DFT results

| Formula | Space group | Method | Result |
|---|---|---|---|
| Ca2Au7Zn2 | C2/m | r2SCAN | interband imaginary permittivity ε″ at 3 eV 5.0; interband imaginary permittivity ε″ at 5 eV 5.1 |
| V2Ni9Pd | P4/mmm | r2SCAN | principal EFG component Vzz at the V site -0.02 ×10²¹ V/m²; principal EFG component Vzz at the Pd site -3.07 ×10²¹ V/m²; EFG asymmetry (Pd) 0.12; magnitude of CQ(Pd) 49.0 MHz; max. NQR freq. (Pd) 14.7 MHz |
| Sr3MnAs3 | Pnma | r2SCAN+rVV10 | orbital-resolved DOS at EF for Sr 4d (eV⁻¹ per Sr atom) 0.11; orbital-resolved DOS at EF for Mn 3d (eV⁻¹ per Mn atom) 0.23; orbital-resolved DOS at EF for As 4s (eV⁻¹ per As atom) 0.006; orbital-resolved DOS at EF for As 4p (eV⁻¹ per As atom) 0.43 |
| Y2Pt2Al3 | C2/m | r2SCAN | avg. Bader vol. (Y) 15.9 Å^3; avg. Bader vol. (Pt) 34.3 Å^3; avg. Bader vol. (Al) 12.0 Å^3 |
| FePd5Cu4 | P4/mmm | r2SCAN | small-sphere absorption in water over the 400–700 nm range 18 μm²/μm³; small-sphere absorption in water over the 700–1350 nm range 4.0 μm²/μm³ |
| PdZrF6 | R-3 | r2SCAN | magnetic moment per atom 0.0 μB per atom |
| BaEu2Si3O10 | P21/m | r2SCAN | average electron effective mass 38.00 m₀ |
| C14H26Mo2N3NaO17 | P1 | r2SCAN+U+rVV10 | elastic stiffness constant C24 0.6 GPa; elastic stiffness constant C25 4.3 GPa; elastic stiffness constant C26 2.7 GPa; elastic stiffness constant C34 -1.1 GPa; elastic stiffness constant C35 5.2 GPa; elastic stiffness constant C36 -1.8 GPa |